First-principles data

GGA-PBE predicts that the (110) surface of zinc-blende CdTe (F-43m) (9.3 Å film) has an E_vac − E_VBM of 5.32 eV. In the lab, it shows an ionisation energy of 5.78 eV ((110) face, photothreshold).
revPBE+D3(BJ) gives 6R-PbI2 (R-3m) a computed lowest direct bandgap of 2.269 eV. Experimentally, PbI2 (2H, P-3m1) has a band gap of 2.53 eV.